Calculated properties

According to r²SCAN, CoPt5 (C2/m) has a volume of 14.8 Å³ per atom. According to r²SCAN, the 119Sn Mössbauer spectrum of Y2Pd4AlSn3 (P-4m2) has a site-averaged isomer shift δ_IS (CaSnO3 or SnO2 reference) of 1.59 mm/s. According to r²SCAN, HfGe (P63/mmc) has an electric field gradient (EFG) V_zz at hafnium nuclei of -6.44 ×10²¹ V/m², an EFG asymmetry parameter η at the Hf site of 0.00, a modulus of the hafnium nuclear quadrupole coupling e²Qq/h of 525 MHz, a max. NQR freq. (Hf) of 112 MHz, an electric field gradient (EFG) V_zz at germanium nuclei of 13.7 ×10²¹ V/m² and an EFG asymmetry parameter η at the Ge site of 0.00. According to r2SCAN+U, Li2Ni3TeO8 (C2/m) has an avg. Bader charge (Li) of 0.91 e, an avg. Bader charge (Ni) of 1.41 e, an avg. Bader charge (Te) of 3.37 e and an avg. Bader charge (O) of -1.18 e. At the r2SCAN+rVV10 level, AgPb(BF4)F2 (P1) shows a modulus of the boron nuclear quadrupole coupling e²Qq/h of 0.035 MHz and a max. NQR freq. (B) of 0.018 MHz. At the r2SCAN shifted to the HSE06 gap level, Tl2MoO2F4 (Ama2) shows a long-wavelength refractive index of 1.95, an optical permittivity ε_opt of 3.80, an index of refraction at 589 nm of 2.01, a long-wavelength birefringence of 0.213, a birefringence Δn at 589 nm of 0.243 and a reciprocal dispersive power of 24. According to r²SCAN, CaLu2O4 (Fd-3m) has a G-modulus of 51.7 GPa, a modulus of elasticity of 137 GPa, a Poisson's ratio of 0.32, a ρ of 7.20 g/cm3, a bulk modulus B of 130 GPa and an elastic anisotropy index Aᵁ of 0.57. In experiments on CaLu2O4 (CaFe2O4 type, Pnma), the density is 8.09 g/cm³ (single crystal, X-ray diffraction). At the r²SCAN level, LaAl (Cmcm) shows an avg. Bader charge (La) of 0.97 e and an avg. Bader charge (Al) of -0.97 e. According to HSE, Eu3IrO7 (Cmcm) has a calculated min. direct gap of 1.18 eV. According to r²SCAN, Pt2VGe (Pmma) has a G-modulus of 74.7 GPa, a modulus of elasticity of 197 GPa, a Poisson's ratio of 0.32, a ρ of 13.8 g/cm3, a bulk modulus B of 178 GPa and an elastic anisotropy index Aᵁ of 0.35. According to r2SCAN+rVV10, C16H6S6 (P21/c) has a C–H nearest-neighbor distance of 1.08 Å, a shortest C–C distance of 1.37 Å and a C–S nearest-neighbor distance of 1.72 Å. According to r²SCAN, La12Co7Al (R-3) has a La 5d contribution to N(E_F) in states per eV per La atom of 0.78, a La 4f contribution to N(E_F) in states per eV per La atom of 0.076, a Co 3d contribution to N(E_F) in states per eV per Co atom of 0.40 and an Al 3p contribution to N(E_F) in states per eV per Al atom of 0.52. According to r²SCAN, PdCr3S6 (R-3) has a local magnetic moment on Pd of -0.31 Bohr magnetons and a local magnetic moment on S of -0.06 Bohr magnetons. According to HSE, Ta4SiTe4 (Pbam) has a calculated electronic band gap of 0.00 eV. According to r2SCAN+rVV10, BaY2Se3 (P-3m1) has a reflectance dip wavelength of 500 nm and a reflectance at the dip of 5 %. According to r²SCAN, Ta4AuC3 (P63/mmc) has a K_0 of 271 GPa.